Simulation summary

| formula | case | functional | remark | result |
|---|---|---|---|---|
| near-interface H_i at the GaN(0001)/HfO2 interface | 1.0 Å into the amorphous HfO2 from interface 1, the Ga face, (0001), of GaN against HfO2, bonded to 1 O at charge +1, bonded to 2 Hf at charge -1 | hybrid DFT (HSE06) | one site in one model; the H stays a proton, with its electrons on the stack's own atoms; not converged with the cell's size; this method missed its lab check | effective correlation energy U (charge 0) -2.40 eV |
| interstitial O near the interface of amorphous HfO2 on amorphous InGaZnO4 | 4.5 Å into the amorphous InGaZnO4 from interface 2, bonded to 2 O at charge +2, bonded to 1 In + 2 Zn at charge -2 | DFT (r2SCAN) | one site in one model; the defect moves or rebonds away from this site; not converged with the cell's size; its depth differs with its charge; the same calculation in HSE06 missed its lab check | effective correlation energy U (charge -1) 0.13 eV |
| V_Ga near the Al2O3/In0.5Ga0.5As(001) interface with As termination | 5.4 Å into the In0.5Ga0.5As from interface 2, the lower As-terminated (001) face of In0.5Ga0.5As against Al2O3, at a site bonded to 4 As | TASK | one site in one model; the defect moves or rebonds away from this site; includes a wider rearrangement of the stack; not converged with the cell's size; the same calculation in HSE06 missed its lab check | effective correlation energy U (charge 0) -0.25 eV |
| V_Si near the SiO2/Si0.75Ge0.25(110) interface (Si0.75Ge0.25 pseudomorphic to Si) | 8.7 Å into the Si0.75Ge0.25 from interface 1, at a site bonded to 4 Si | HISS | one site in one model; a nearby site is lower; a lower state of another sort isn't counted; not converged with the cell's size; the same calculation in HSE06 missed its lab check | effective correlation energy U (charge +1) 0.20 eV; effective correlation energy U (charge 0) 0.70 eV |
| an O vacancy near the interface of Al2SiO5 on GaN(0001) | 2.5 Å into the amorphous Al2SiO5 from interface 2, the N face, (000-1), of GaN against Al2SiO5, at a site bonded to 1 Al + 1 Si | TASK | one site in one model; a nearby site is lower; a lower state of another sort isn't counted; not converged with the cell's size; a lower structure may be missing; the same calculation in HSE06 missed its lab check | effective correlation energy U (charge +1) -0.26 eV |
| oxygen interstitial near the heterointerface of an amorphous ZrO2 film on amorphous Al2O3 | 2.6 Å into the amorphous Al2O3 from interface 2, bonded to 2 Al + 1 O at charge +2, bonded to 3 Al at charge -2 | hybrid DFT (HSE06) | one site in one model; the defect moves or rebonds away from this site; its depth differs with its charge; this method missed its lab check | effective correlation energy U (charge 0) 1.33 eV |
| Al2O3/4H-SiC(0001) interface with one nearby C atom replaced by Si | 0.5 Å into the 4H-SiC from interface 2, the C face, (000-1), of 4H-SiC against Al2O3, at a site bonded to 1 O + 3 Si | HISS | one site in one model; involves a charge that breaks a bond of the interface's own; not converged with the cell's size; the same calculation in HSE06 missed its lab check | effective correlation energy U (charge 0) 1.75 eV; effective correlation energy U (charge -1) -0.92 eV |
| oxygen interstitial near the heterointerface of an amorphous Al2O3 film on amorphous In3GaZn2O8 | 3.4 Å into the amorphous In3GaZn2O8 from interface 2, bonded to 1 In + 1 O + 1 Zn at charge 0, bonded to 1 In + 2 Zn at charge -2 | HISS | one site in one model; the defect moves or rebonds away from this site; not converged with the cell's size; its depth differs with its charge; the same calculation in HSE06 missed its lab check | effective correlation energy U (charge -1) -1.17 eV |
| single oxygen vacancy near the interface between (100)-oriented orthorhombic HfO2 and the amorphous SiO2 beneath it | 0.3 Å into the orthorhombic HfO2 from interface 2, at a site bonded to 2 Hf + 1 Si | DFT (r2SCAN) | one site in one model; the same calculation in HSE06 missed its lab check | effective correlation energy U (charge -1) 0.37 eV |